Computed values

amorphous Ga-Zn oxide (Ga:Zn = 1:2), O atom (bonded to 4 Zn at 1.92 to 2.10 Å), defect-free, quenched sample 6
functional: HSE06 on r²SCAN geometries
remark: such values missed their lab check; a learned potential made the glass
nuclear quadrupole coupling constant C_Q of ¹⁷O: 3.82 MHz

interstitial Ag in Si-rich a-SiN:H (13 at.% H), q = -1 e, Fermi level in mid-gap, arithmetic mean over the global-minimum sites of the cells
functional: r²SCAN+rVV10 on r²SCAN geometries
remark: not checked against measurements; the glass is a bond-switching model
solution energy with respect to elemental bulk Ag: 1.40 eV
solution energy relative to a free silver atom: -1.77 eV

Ce-substituted Pca2₁ HfO2, 12.5% of cation sites, biaxially strained (-2%) (001) film, single Hf28Ce4O64 SQS, coherent polarization reversal through the tetragonal structure
functional: r²SCAN
remark: not checked against measurements
activation barrier for ferroelectric switching: 62.7 meV per formula unit
energy difference between the reversed and initial states at fixed dopant positions: 5.2 meV per formula unit
spontaneous polarisation along c, taken as half the switched charge: 52.6 μC/cm²

reaction Co(acac)3* → Co(acac)2* + acac* on Si-terminated CoSi2(111) precovered with 16.1 Si per nm², 1.49 nm² cell, acac: acetylacetonate
functional: rev-vdW-DF2
remark: the barrier may be far too high, as the path may not begin at the reactant's lowest pose; DFT didn't follow the whole path
length of the breaking Co-O bond in the transition state: 1.92 Å
magnitude of the TS imaginary frequency with the slab atoms held fixed: 82 cm⁻¹
net atomic Bader charges summed over the adsorbate in the transition state: -0.16 e
zero-point energy correction to the forward activation energy: 0.03 eV

bixbyite indium oxide [#206], hydrogen–zinc defect pair (H_i–Zn_In), In site with O coordination number 6 and average bond distance 2.19 Å, supercell moment 1 μB for charge +1, 0 μB for charge 0, metastable atomic arrangement for charge 0
functional: HISS
remark: the carrier changes its orbital on the way; such barriers missed their lab check, and real ones can be far lower
Eb,n (classical, CC diagram, q = +1 before capture): 0.28 eV
non-radiative electron-capture barrier by Marcus theory, starting from charge state +1: 0.34 eV

a-In–Ga–Zn–O with cation ratio In:Ga:Zn = 1:1:2, Zn atom (bonded to 5 O; 2.92 Å from the defect) at interstitial H (charge +1; as a hydroxyl; nearest metals Zn at 2.4 Å, In at 2.6 Å, In at 2.7 Å, Zn at 2.9 Å and Zn at 3.0 Å)
functional: LAK on r²SCAN geometries
remark: such values missed their lab check; a learned potential made the glass; the sign means little, as η is near 1
⁶⁷Zn quadrupole coupling constant (C_Q): -17.8 MHz

SiH3SiH2 adsorbed on (110)-oriented molybdenum after prior adsorption of 2.3 C₅H₅ groups per nm², slab cell with a surface area of 1.75 nm²
functional: r²SCAN+rVV10//rev-vdW-DF2
remark: the same calculation in rev-vdW-DF2 missed its lab check on clean surfaces; an adsorbate has partly split; an adsorbed state may be short-lived
reaction energy of formation from gaseous SiH4 and gaseous H2: -4.05 eV

monoclinic zirconia, cobalt on the zirconium site (Co_Zr), charge +1, spin 2, about C1 symmetry, nucleus: Zr with 7 O at 2.04 to 2.28 Å, 3.15 Å from the atom with the most spin
functional: PBEsol on HSE06 geometries
remark: hardly checked against measurements for such a metal; a lower, rearranged state exists; the ground state is unsure; another electronic state than HSE06's; the isotropic part is numerically unsure by about 3 MHz; the isotropic part lacks core polarization
isotropic hyperfine parameter a for zirconium-91: -2.45 MHz

gas-phase reaction of VCl4 with (CH3)2NNH2 to form V(CH3N(CH3)NH)Cl3 by proton transfer and HCl elimination
functional: ωB97X-D3(BJ)
r(V–N) for the bond formed in the first product: 1.86 Å
MBO(V–N) for the new bond in the first product: 1.53
Hirshfeld partial charge on the V atom of the first product: 0.32 e
interatomic distance R(H-Cl) of the newly created bond in the second product: 1.28 Å
Mayer bond order of the new H-Cl bond in the second product: 0.99

polar orthorhombic (Pca21) ZrO2 with S on 1.56% of the anion sites, stress-free, Zr32O63S cell
functional: r²SCAN+rVV10
mean Bader net atomic charge on zirconium: 2.68 e
mean Bader net atomic charge on oxygen: -1.34 e
mean Bader net atomic charge on sulfur: -1.13 e

low quartz (silica), copper–magnesium defect pair (Cu_i–Mg_Si), charge +2, spin 3/2, about C1 symmetry, nucleus: Mg with 4 O at 1.91 to 1.95 Å, part of the defect, 1.95 Å from the atom with the most spin
functional: PBEsol on HSE06 geometries
remark: the isotropic part lacks core polarization
isotropic HFCC of magnesium-25: 2.50 MHz
anisotropic ²⁵Mg hyperfine coupling constant b (A∥ = a + 2b): 0.06 MHz

the reaction cyclo[CCHCHCHCHCH]* + O* → cyclo[CCCHCHCHCH]* + OH* on Rh(100)
functional: harmonic transition-state theory on r²SCAN+rVV10//rev-vdW-DF2
remark: the same calculation in rev-vdW-DF2 missed its lab check on barriers
log10 of the forward rate constant in site⁻¹ s⁻¹ at 200 °C and unit coverages: 3.1
log10 of the forward rate constant in site⁻¹ s⁻¹ at 300 °C and unit coverages: 4.8
log10 of the forward rate constant in site⁻¹ s⁻¹ at 400 °C and unit coverages: 6.0
log10(k_rev/s⁻¹) at 300 °C, per site at unit coverages: 4.5